Calculated properties

When an O atom (bonded to 3 In; 2.82 Å from the defect) at an O vacancy holding one H (charge -1; as H on metal; the missing O was bonded to 2 In, 1 Ga and 1 Zn; nearest metals In at 2.1 Å, Zn at 2.1 Å, Ga at 2.3 Å, In at 2.9 Å and Ga at 3.4 Å) in amorphous In-Ga-Zn oxide (In:Ga:Zn = 2:3:1) is calculated with r²SCAN (remark: not checked against measurements; a learned potential made the glass; it may ionize in a larger cell; metals trap two of the electrons, and in HSE06 such forms are almost never as stable as charge +1; without the cell's charged background, about 0.2 eV higher per unit of positive charge; with the core hole its sign may differ), the initial-state oxygen 1s core-electron binding energy minus its mean value in the film without defects is -0.17 eV and the O 1s binding energy shift in the initial-state approximation, relative to the same atom without the defect is 0.27 eV.

When an O atom (bonded to 2 In and 1 Ga; 3.23 Å from the defect) at interstitial H (charge +1; as a hydroxyl; nearest metals In at 2.3 Å, In at 2.5 Å, In at 2.8 Å, In at 2.8 Å and In at 2.8 Å) in amorphous In-Ga mixed oxide with a molar In-to-Ga ratio of 2:1 is calculated with r²SCAN (remark: not checked against measurements; a learned potential made the glass; without the cell's charged background, about 0.2 eV higher per unit of positive charge; with the core hole its sign may differ), the initial-state oxygen 1s core-electron binding energy minus its mean value in the film without defects is -0.46 eV and the O 1s binding energy shift in the initial-state approximation, relative to the same atom without the defect is -0.05 eV.

We ran r²SCAN on an O atom (bonded to 1 In, 1 Ga and 1 Zn; 2.68 Å from the defect) at an O vacancy (charge +2; the missing O was bonded to 1 In, 1 Ga and 1 Zn; nearest metals In at 2.1 Å, Zn at 2.3 Å, Ga at 2.6 Å, Ga at 3.7 Å and Ga at 3.9 Å) in In-Ga-Zn oxide (amorphous, 1:2:1 metal atomic ratio) (remark: not checked against measurements; a learned potential made the glass; without the cell's charged background, about 0.2 eV higher per unit of positive charge; with the core hole its sign may differ) and found that its initial-state oxygen 1s core-electron binding energy minus its mean value in the film without defects is -0.28 eV and its O 1s binding energy shift in the initial-state approximation, relative to the same atom without the defect is 0.27 eV.

When an O atom (bonded to 3 In and 1 Zn; 2.40 Å from the defect) at interstitial H (charge +1; as a hydroxyl; nearest metals In at 2.6 Å, In at 2.7 Å, In at 2.7 Å, In at 2.8 Å and In at 2.9 Å) in amorphous In-Zn mixed oxide with a molar In-to-Zn ratio of 1:1 is calculated with r²SCAN (remark: not checked against measurements; a learned potential made the glass; without the cell's charged background, about 0.2 eV higher per unit of positive charge; with the core hole its sign may differ), the initial-state oxygen 1s core-electron binding energy minus its mean value in the film without defects is -0.10 eV and the O 1s binding energy shift in the initial-state approximation, relative to the same atom without the defect is 0.14 eV.